## N replacing O near the interface of an amorphous Al2O3 layer on amorphous InGaZn4O7, 0.3 Å into the amorphous Al2O3 from interface 1, at a site bonded to 1 Al + 1 Ga + 2 Zn, Fermi level at the VBM of amorphous InGaZn4O7, against N2 molecules and O2 molecules
HISS results
remark: one site in one model; not checked against measurements
formation energy, charge state -1: 6.69 eV

## InGaAs2, recoiling Ga atom, CuAu-ordered zinc blende structure, bonded to 4 As, 144-atom cell at 0 K, kicked about 3° off [100], 51° from pointing at a bonded neighbour, on a line that passes 1.9 Å from the As atom 4.5 Å ahead, one trajectory after a recoil of 17.2 eV
r2SCAN molecular dynamics results
excess potential energy over the defect-free crystal at t = 58.63 fs: 7.09 eV
excess potential energy over the defect-free crystal at t = 87.43 fs: 9.79 eV
excess potential energy over the defect-free crystal at t = 130.37 fs: 10.17 eV
excess potential energy over the defect-free crystal at t = 193.68 fs: 13.73 eV
excess potential energy over the defect-free crystal at t = 291.18 fs: 10.56 eV
excess potential energy over the defect-free crystal at t = 440.26 fs: 9.47 eV

## m-zirconium dioxide, Fe replacing Zr, charge -2, spin 2, about C1 symmetry, nucleus: O with 3 Zr at 2.09 to 2.21 Å and 1 Fe at 2.29 Å, 2.29 Å from the atom with the most spin
r2SCAN on HSE06 geometries results
remark: in a test radical the isotropic part was over 25% off the all-electron value
isotropic hyperfine interaction with the oxygen-17 nucleus: -7.69 MHz
¹⁷O anisotropic HFCC A_aniso (A∥ = A_iso + 2A_aniso): -1.86 MHz

## gas-phase proton-transfer reaction Zr(OH)3Cl + H2O → Zr(OH)4 + HCl
transition-state theory with Eckart tunneling on r2SCAN-D4//ωB97X-D3(BJ) results
remark: the same calculation in ωB97M-V missed its lab check on rates
log₁₀ of the rate coefficient in cm³ molecule⁻¹ s⁻¹ at 100 °C in the high-pressure limit: -15.3
log₁₀ of the rate coefficient in cm³ molecule⁻¹ s⁻¹ at 200 °C in the high-pressure limit: -14.7
log₁₀ of the rate coefficient in cm³ molecule⁻¹ s⁻¹ at 300 °C in the high-pressure limit: -14.4
log₁₀ of the rate coefficient in cm³ molecule⁻¹ s⁻¹ at 400 °C in the high-pressure limit: -14.2

## rutile tin dioxide (P42/mnm, tetragonal), Zn replacing Sn, net spin 3 μB at charge +1 and 2 μB at charge 0
DD-r2SCAN results
remark: the same atoms are lower as another defect; the carrier changes its orbital on the way; such barriers missed their lab check, and real ones can be far lower
nonradiative electron capture barrier in the Marcus approximation, charge state +1 before capture: 0.52 eV
Marcus barrier for hole capture in charge state 0: 0.00 eV

## aluminum arsenide (AlAs) (F-43m, cubic), substitutional As on the Al site at the Al-core 30° Shockley partial, Burgers vector 1/6⟨112⟩, line along ⟨110⟩, glide plane (111), core structure: glide set, with its core atoms paired along the line, one defect per 16.1 Å of line
r²SCAN results
remark: this method missed its lab check in Si; includes the potential of a charged line, which depends on the cell
binding energy to the dislocation (positive = attractive) for a mid-gap Fermi level, charge state +2 at the core and +1 in the bulk: 1.70 eV
binding energy to the dislocation in charge state +2 (positive = attractive): 2.22 eV
binding energy to the dislocation in charge state +1 (positive = attractive): 1.72 eV

## reaction of H3O⁺(aq) with the ZnTe model cluster Zn(OH)(H2O)2-TeH that hydrolyzes the Zn–Te bond, 3 further explicit waters, etchant at 1 mol/L, hydrolysis
PBE0-D3(BJ)/SMD//B3LYP-D4 results
remark: this method missed its lab check; includes the metal's uptake of water; the metal may hold too few waters
reactant-complex free energy at 25 °C, referenced to the free reactants: -42.2 kJ mol⁻¹
Gibbs free energy of activation for Zn–Te bond cleavage at 25 °C relative to the separated reactants: 8.0 kJ mol⁻¹
Gibbs free energy change from the separated reactants to the product complex at 25 °C: -10.7 kJ mol⁻¹

## a 6-layer stack of MoS2 in AbA BcB CaC BcB CaC BcB stacking, sites lettered from the bottom, anions in capitals
r2SCAN+rVV10 results
lattice constant set equal to that of the freestanding monolayer: 3.171 Å
potential step ΔV (upper minus lower vacuum): -55.7 mV
OOP 2D polarization (positive when pointing up): -0.493 pC/m

## Pca2₁ ZrO2 with 6.25% In on cation sites, compensated by vacancies on 1.56% of O sites, (111) film at +2% biaxial strain, one quasi-random Zr30In2O63 cell, uniform polarization reversal through the tetragonal structure
r2SCAN+rVV10 results
average anion displacement during polarization switching, measured against the cations: 0.497 Å
effective charge per anion over the polarisation reversal path: -1.96 e

## diamond cubic silicon (Fd-3m, cubic), substitutional Cl, charge 0, spin 1/2, about C1 symmetry, nucleus: Cl with 1 Si at 2.15 Å, part of the defect, 3.02 Å from the atom with the most spin
PBEsol on HSE06 geometries results
remark: may be spin-contaminated; the isotropic part lacks core polarization; in a test radical the isotropic part was over 25% off the all-electron value
³⁵Cl isotropic HFCC: 7.39 MHz
A_aniso(³⁵Cl) (A∥ = A_iso + 2A_aniso): 3.02 MHz

## the aqueous equilibrium [Co(C2H7NO)(H2O)4]³⁺ + C2H7NO ⇌ [Co(C2H7NO)2(H2O)2]³⁺ + 2 H2O, ligand, in any protonation state: ethanolamine
PBE0-D3(BJ)/SMD//B3LYP-D4 with no outer waters results
remark: the same calculation in ωB97M-V/SMD missed its lab check; the method's mean absolute error on like measurements is 10.0 log units
decadic logarithm of the complexation constant at 25 °C: 15.8

## hydroxylated h-La2O3(0001) with 10.0 OH nm⁻², surface O atom (bonded to 2 H and 2 La; donating an H bond to O; 0.2 Å below the adsorbate-free surface's top heavy atom) beside reacted Cl2 (split into 2 × Cl (on La)), coverage 0.83 per nm²
r2SCAN ΔSCF on r2SCAN+rVV10 geometries results
remark: its lab check passed, but had no case like this; one of several forms of this termination; the surface is metastable, as it has a lower form; other products may be lower; a little less sure, as it converged slowly
O 1s core-level binding energy (CLBE, from the surface's pre-adsorption vacuum level, aligned to one measured peak): 536.96 eV

## Ni2AuSn4 (R-3m, rhombohedral)
RPBE + Boltzmann transport results
remark: the same calculation in r2SCAN missed its lab check
a-axis phonon-limited resistivity at 373 K: 13.9 micro-ohm cm
phonon-limited electrical resistivity along c at 373 K: 29.3 micro-ohm cm
orientationally averaged phonon-limited resistivity at 373 K: 16.8 micro-ohm cm

## the gas-phase ligand exchange GeH2Cl2 + BH3 → GeH3Cl + BH2Cl
ωB97X-D3(BJ) results
Ge-H bond length in the first product (bond formed by the reaction): 1.53 Å
BO_Mayer(Ge–H) of the new bond in product 1: 0.95
Ge Hirshfeld charge (first product): 0.33 e

## α-cristobalite SiO2(101) with 4.9 single silanols per nm², band of the Si-O stretch of OH bonded to Si (mixed with the bend of OH bonded to Si; motion of the slab's own bonds; 6 modes per cell) at the reacting site before the step O-H* + SiMe3(NEt2) → O-SiMe2(NEt2)* + CH4, 1.6 nm² cell
rev-vdW-DF2 results
remark: not checked against measurements
IR intensity per cell from the dynamic dipole normal to the surface: 400 km/mol

## diffusion of the interstitial F in bulk NiSi2
GGA-PBEsol results
remark: the same calculation in r2SCAN missed its lab check
migration energy: 1.16 eV

## rutile (titanium dioxide), Au replacing Ti, net spin 1 μB at charge 0 and 0 μB at charge -1, in a metastable form at charge 0 and -1
r²SCAN results
remark: one charge is never the lowest (negative U); depends on the cell's size; the host also self-traps holes; a lower state was found; such barriers missed their lab check, and real ones can be far lower
Marcus barrier for hole capture in charge state -1: 0.00 eV

## zircon-type hafnium silicate, N replacing O paired with N replacing O, charge +1, spin 1/2, about C1 symmetry, nucleus: O with 1 Si at 1.61 Å and 2 Hf at 2.13 to 2.30 Å, 2.83 Å from the atom with the most spin
DD-PBE0 on HSE06 geometries results
remark: a lower, rearranged state exists; the sign means little, as η is near 1
eQV_zz/h at the ¹⁷O nucleus: -2.87 MHz

## BaZrO3 (perovskite, 8 f.u.) with 1 In-for-Zr and 1 Ta-for-Zr substitutions, lowest arrangement found, stress-free, space group P-1, pseudocubic axes a ≤ b ≤ c
PBEsol on r2SCAN+rVV10 geometries results
remark: not checked against measurements; its symmetry isn't settled
average BEC of Ba along a: 2.76 e
average Born effective charge of Ba along the b axis: 2.76 e
⟨Z*cc⟩ of Ba: 2.77 e
average BEC of Zr along a: 6.05 e
average Born effective charge of Zr along the b axis: 6.05 e
⟨Z*cc⟩ of Zr: 6.09 e

## isolated slab with 5 metal-atom layers built from bulk P42/nmc Hf0.5Zr0.5O2 in the (001) orientation, indexed on a 3.6 × 3.6 × 5.2 Å cell, Hf and Zr in alternate planes, bare
PBEsol on r2SCAN+rVV10 geometries results
remark: not checked against measurements; it may have no barrier to the lower form; only metastable
E_surf (mean of both faces): 1.39 J/m2
energy with respect to the bulk monoclinic (P21/c) phase: 550.4 meV per cation
abs. face-to-face vacuum-level offset: 0.01 eV

## CoCp2 adsorbed on 4H-SiC(0001), with one H on each top Si atom, coverage 1.02 per nm², intact
r2SCAN+rVV10 results
remark: not checked against measurements; the gap nearly closes, so it's sensitive to the cell and method
adsorbate binding energy Eb (more negative = stronger binding): -0.38 eV

## wurtzite AlN (P63mc), C on N's site next to Si on Al's site, charge +1, spin 1/2, about Cs symmetry, nucleus: N with 4 Al at 1.88 to 1.91 Å, 3.02 Å from the atom with the most spin, mean of 2 alike
HSE results
atomic p spin population ρp (PAW sphere): 0.035 electrons

## the reaction SiFI2* → SiI2* + F* on Mo/Si-terminated tetragonal MoSi2(110)
optB88-vdW//rev-vdW-DF2 results
remark: not checked against measurements
reaction energy relative to isolated adsorbed species, without coadsorbate interactions: 0.69 eV

## hydrogenated amorphous silicon carbide (a-SiC:H, 42 at.% H, Si40C44H60 cell), reaction Si-CH3 + H2S → Si-SH + CH4 of one molecule with one Si-CH3 bond, at one 1.86 Å bond picked as typical, with the attacked Si bonded to 4 C, and the leaving C to 3 H and 1 Si at angles of 107°, 113° and 114° to the bond, with the molecule beside it, before it reacts
r2SCAN+rVV10 results
remark: the glass is a bond-switching model
d(Si–C) between the attacked and leaving atoms: 1.86 Å
d(Si–S) between the attacked atom and the S from the molecule: 4.78 Å
d(S_molecule–H_transferred): 1.35 Å
distance of the transferred hydrogen atom from the leaving carbon atom: 3.46 Å

## clean (111) surface of iridium, O atom (bonded to C and Ti) of intact adsorbed Ti(OMe)4, coverage 0.98 per nm²
r2SCAN ΔSCF on r2SCAN+rVV10 geometries results
remark: not checked against measurements
core-level O 1s binding-energy shift (relative to O bonded to C and Ti in gaseous Ti(OMe)4, after adding the adsorbate-free surface's work function): -0.48 eV
initial-state part of the O 1s shift (relative to O bonded to C and Ti in gaseous Ti(OMe)4, after adding the adsorbate-free surface's work function): 1.56 eV
final-state (screening) part of the O 1s shift (relative to O bonded to C and Ti in gaseous Ti(OMe)4, after adding the adsorbate-free surface's work function): -2.04 eV

## gas-phase abstraction SiH(N(CH3)2)3 + O → SiH(N(CH2)(CH3))(N(CH3)2)2 + OH
PW6B95-D3(BJ)//ωB97X-D3(BJ) results
remark: the same calculation in ωB97M-V missed its lab check on activation energies
enthalpy of activation at 298 K (triplet pathway, from separated reactants): -20.4 kJ mol⁻¹

## bare Ru(0001), one impact of a neutral 5 eV Cl atom, incident along the normal, aimed at a point 0.1 Å from the highest Ru atom, on a line that passes 0.10 Å from Ru at the top and 1.48 Å from Ru 2.0 Å below the top, slab at 0 K, depths below the host's highest atom, negative above it
r2SCAN molecular dynamics results
remark: one trajectory, not a mean
lattice kinetic energy of the slab at time 75.5 fs: 2.76 eV
lattice kinetic energy of the slab at time 101.3 fs: 1.94 eV
lattice kinetic energy of the slab at time 181.7 fs: 2.70 eV
lattice kinetic energy of the slab at time 262.1 fs: 2.67 eV
lattice kinetic energy of the slab at time 334.1 fs: 3.48 eV
lattice kinetic energy of the slab at time 392.2 fs: 3.28 eV

## B-O bond of BF2-OSi(OH)3 (model cluster of borosilicate glass) cleaved in water by HF with added H3PO4, 3 further explicit waters, etchant at 1 mol/L, its parts already together, associative path
PBE0-D3(BJ)/SMD//B3LYP-D4 results
remark: this method missed its lab check
reactant-complex free energy at 25 °C, referenced to the free reactants: 11.7 kJ mol⁻¹
free-energy difference at 25 °C (first intermediate, an adduct, minus separated reactants): -46.3 kJ mol⁻¹
ΔG(separated reactants → adduct Int2) at 25 °C: -26.9 kJ mol⁻¹
Gibbs free energy change from the separated reactants to the product complex at 25 °C: -36.3 kJ mol⁻¹

## short-circuited RuO2(100)/Hf0.5Zr0.5O2(001)/RuO2(100) capacitor with a polar Pca2_1 film and O-terminated electrodes, 8 cation planes thick, ordered alloy, rutile RuO2 strained to fit the film, abrupt single-domain model, polarization counted from cubic fluorite, with 1/2 O added and 1/2 H added for each outermost cation at its top interface, polarized toward the top interface
RPBE on r2SCAN+rVV10 geometries results
remark: not checked against measurements; an energy is sensitive to spin; the reference film became distorted at an interface; includes any change in the interface's reconstruction
energy change from the stoichiometric interface relative to O2 and H2 at 0 K, uncorrected: -1.17 eV per OH added

## Pd(111) with adsorbed CO2 and no other surface species or termination layer, coverage 0.95 per nm², intact
vdW-DF2 results
remark: the same calculation in r2SCAN+rVV10 missed its lab check
adsorbate binding energy Eb (more negative = stronger binding): -0.18 eV

## amorphous Al2O3 film on amorphous SiO2, Si atom (bonded to 3 O at 1.63 to 1.67 Å and 1 Si at 2.37 Å; 1.4 Å from the defect's centre; 2.5 Å into the amorphous SiO2 from the interface) at an O vacancy (charge 0; 3.1 Å into the amorphous SiO2 from the interface) in a stack
HSE results
remark: one small model of the interface
net charge on Si from ground-state IAO population analysis: 1.36 e

## HCOOH(ads) → HCO(ads) + OH(ads) on ethylbenzene-precovered Mo(321) (1.2 PhEt per nm²), 1.67 nm² cell, PhEt: ethylbenzene
rev-vdW-DF2 results
remark: this method missed its lab check on clean surfaces' barriers; the clean surface's cell may differ in width
ΔETS relative to the clean surface (gas-phase reference for both): -0.05 eV